- MoVSeTe3 [P3m1]: DFT-LDA spin polarization near E$_F$ -17.36 %, largest local magnetic moment (spin contribution) 0.956 μ_B
- FeCo$_2$ [P$\bar{3}$m1, trigonal], (11$\bar{2}$0) facet, thickness t = 6.2 Å: DFT (PBEsol) spin polarization near E$_F$ -69.53 %, largest local magnetic moment (spin contribution) 2.905 μ_B
- Co2FeAl [Fm-3m], Ga substituting for Fe, 1 in 8: DFT (PBEsol) (remark: doubtful: the average over energy may be far from the value at the Fermi level itself, and can even change the other way) spin polarization near E$_F$ 3.07 %
- W$_2$Co$_3$Ir [R$\bar{3}$m, rhombohedral]: rVV10 (remark: doubtful: the result may owe much to the strain of another method's geometry) spin polarization near E$_F$ -19.77 %, largest local magnetic moment (spin contribution) 0.596 μ_B
- RuCo$_5$ [C2/m, monoclinic], (1 0 0) facet, thickness t = 12.2 Å: DFT (PBEsol) spin polarization near E$_F$ -21.05 %, largest local magnetic moment (spin contribution) 1.745 μ_B
- Al3V3C4O4 [Pm], neutral C vacancy (site 2 of 4), 28-atom cell: DFT (PBE) spin polarization near E$_F$ 50.42 %, total magnetization of the cell 5.996 μ_B, largest local magnetic moment (spin contribution) 1.125 μ_B
- CoFe [R$\bar{3}$m, rhombohedral], (10$\bar{1}$0) facet, thickness t = 4.3 Å: DFT (PBEsol) spin polarization near E$_F$ -64.02 %, largest local magnetic moment (spin contribution) 2.781 μ_B
- quaternary Heusler MnFeCoSi, neutral Co-on-Si antisite (CoSi), 32-site supercell: DFT-LDA spin polarization near E$_F$ 15.98 %, largest local magnetic moment (spin contribution) 2.308 μ_B
- güggenite (MgCu$_2$O$_3$), (0 1 0) facet, thickness t = 4.8 Å: DFT (PBE) (remark: doubtful) spin polarization near E$_F$ -33.30 %
- Mn3S2Se [Immm], (010) surface, 9.8 Å film: DFT-LDA spin polarization near E$_F$ -23.47 %, largest local magnetic moment (spin contribution) 3.535 μ_B
- Fe$_2$Co$_2$PtNi [P4/mmm, tetragonal], (1 1 0) facet, thickness t = 6.1 Å: DFT (PBEsol) (remark: doubtful) spin polarization near E$_F$ -66.87 %
- RuPtCoAl$_3$ [P4mm, tetragonal], Cu at the Ru position (CuRu), site fraction 1/4: DFT (PBEsol) (remark: doubtful: the average over energy may be far from the value at the Fermi level itself, and can even change the other way) spin polarization near E$_F$ 2.48 %
- CeAsS [P4/nmm, tetragonal], (1 0 0) facet, thickness t = 3.9 Å: DFT (PBE) spin polarization near E$_F$ 95.33 %, largest local magnetic moment (spin contribution) 0.655 μ_B
- Fe$_2$CoNi [P4/mmm, tetragonal], (1 1 0) facet, thickness t = 4.1 Å: DFT (PBE) (remark: doubtful) spin polarization near E$_F$ -62.02 %
- SbVSe4 [P2/m], sheet, 2 layers: DFT (PBE) (remark: doubtful) spin polarization near E$_F$ 41.92 %
- CoCu [P$\bar{6}$m2, hexagonal], (11$\bar{2}$0) facet, thickness t = 4.9 Å: DFT (PBEsol) (remark: doubtful) spin polarization near E$_F$ -66.65 %